Simulation summary

We ran HSE06 on ordered Zr$_2$Si$_{0.5}$Ge$_{0.5}$ [P4/mbm, tetragonal] (2/2 superlattice) and found that its volume is 20 Å³/atom. When ZrTiSi [P4/nmm] (1 + 1 superlattice) is calculated with LDA, the volume is 17 Å³/atom. When TaTi [P4/mmm, tetragonal] (3/3 superlattice) is calculated with MS-B86bl, the volume is 18 Å³/atom. We ran r2SCAN on Al2SeS [Cmmm] (1 + 1 superlattice) and found that its volume is 19 Å³/atom. We ran HSE06 on ScRuGa [Imma, orthorhombic] and found that its volume is 16 Å³/atom. We ran SCAN+rVV10 on Ta$_4$CoNi [Cmme, orthorhombic] (1/1 superlattice) and found that its volume is 15 Å³/atom. We ran r2SCAN on BaPbZn2Sb2F2 [P4mm] (1 + 1 superlattice) and found that its volume is 23 Å³/atom. We ran PET-MAD-S 1.6 (machine-learned potential) on Y2Ag2SiGe [P-3m1] (2 + 2 superlattice) and found that its volume is 21 Å³/atom.